First-principles data

Compound & Symmetry & Case & Functional & Remark & Mean electron mass [electron masses] \\
\hline
NiCs$_{2}$H$_{4}$ & I4/mmm, No. 139 & - & DFT (LDA) & - & 0.56 \\
CrNaSe$_{2}$ & R3m, No. 160 & - & DFT-r2SCAN & - & 0.42 \\
ZrHf$_{2}$SiC$_{4}$ & P3m1, No. 156 & - & HSE12s & - & 0.69 \\
ZrS2 & R-3m & sheet, 2 layers & r2SCAN+D3(BJ)-ATM & - & 0.51 \\
Hg$_{2}$MgSSe$_{2}$ & Cmc2$_{1}$, No. 36 & - & DFT-r2SCAN & - & 0.10 \\
AgCdGaSe3 & Cc & - & DFT-r2SCAN & - & 0.08 \\
ZnCd3Ge4N8 & P1 & - & DFT-r2SCAN & - & 0.16 \\
ordered Sr$_{0.8}$Ca$_{0.2}$S & I4/mmm, No. 139 & - & optB88-vdW & doubtful & 0.44 \\
RbAu$_2$AsS$_4$ & No. 23 & - & HISS & - & 0.56 \\
gallium(III) selenide (Ga$_{2}$Se$_{3}$) & C2/m, No. 12 & nanosheet, 2 monolayers & HISS & - & 0.20 \\
lithium disulfide (LiS) & Fmmm, No. 69 & - & BLYP & - & 0.59 \\
SrLiP & Pnma, No. 62 & - & DFT-r2SCAN & - & 0.49 \\
Mg2HgZnSe3S & Cm & - & DFT-HSE06 & - & 0.17 \\
ordered Na$_{0.75}$Li$_{0.25}$N$_{3}$ & C2/m, No. 12 & - & DFT-PBEsol & - & 1.12 \\
InCdRbCl$_{6}$ & P312, No. 149 & - & DFT-PBEsol & - & 0.61 \\
SrMg5O6 & C2/m & - & DFT-PBEsol & - & 0.32 \\